Calculated properties

- m-Hf0.5Zr0.5O2 (001) slab in vacuum (P21/c, 2 cation layers), ordering: alternating Hf/Zr planes, surface substitution: O → 2 F, substitutions per face per cell: 2, cell area: 27 Å²: r2SCAN+rVV10 (remark: not checked against measurements) mean bond length of F bound to 1 cation (at the face with the higher vacuum level) 1.89 Å, mean Bader charge of F bound to 1 cation (at the face with the higher vacuum level) -0.66 e, mean bond length of F bound to 2 cations (at the face with the higher vacuum level) 2.09 Å, mean Bader charge of F bound to 2 cations (at the face with the higher vacuum level) -0.74 e, mean bond length of O bound to 3 cations (at the face with the higher vacuum level) 2.09 Å, mean Bader charge of O bound to 3 cations (at the face with the higher vacuum level) -1.29 e
- Pbcn ZrO2 (111) slab in vacuum (5 cation layers), 2 oxygen per 48 Å² of each face exchanged for 2 fluorine apiece, indices for lattice parameters 5.0, 5.6 and 5.2 Å: r2SCAN+rVV10 (remark: not checked against measurements; the Pbcn crystal isn't quite a minimum) mean bond length of F bound to 1 cation (at the surface) 1.90 Å, mean Bader charge of F bound to 1 cation (at the surface) -0.68 e, mean bond length of F bound to 2 cations (at the surface) 2.14 Å, mean Bader charge of F bound to 2 cations (at the surface) -0.76 e, mean bond length of O bound to 2 cations (at the surface) 1.99 Å, mean Bader charge of O bound to 2 cations (at the surface) -1.26 e